Calculated properties

Q: What does PBEsol give for adsorbed atomic C on the (110) surface of Mo (space group Im-3m) (unreconstructed, with the step along [1-11], on the vicinal (5 4 -1) surface with terraces 11.5 Å wide, one C per 8.1 Å of step, with C at the step, bonded to 2 Mo of the step's edge and 1 Mo of the terrace) (remark: not checked against measurements; on a coarse k-mesh; may be a saddle)?
A: The energy relative to the most stable step site is 0.41 eV.

Task: estimate the RPBE result for one adsorbed Cu atom on an Ni(111) substrate (remark: the same calculation in r2SCAN+rVV10 missed its lab check on metal adatoms).
Answer: energy change on adsorbing an isolated atom on the surface (negative if bound) -2.529 eV